DFT results

compound & system & functional & remark & r(Cl-Y) in the product, atoms meant to bond [Å] & equilibrium length of the newly formed Nb-O bond in the optimized product structure [Å] \\
\hline
clean Y$_2$O$_3$(111) surface of the bixbyite phase & ligand transfer O* + NbCl5 → O-NbCl4* + Cl*, which hands Cl to a top Y atom (originally bonded to 5 O), 1.94 nm² cell & r2SCAN+rVV10 & the ligand ends on another atom & 4.46 & 1.77 \\